DFT results

cubic Si3GeC4 [P-43m]; WC (remark: doubtful: it includes the strain energy of another functional's geometry); ΔE_mix vs. F-43m SiC and F-43m GeC: 7.976 meV per atom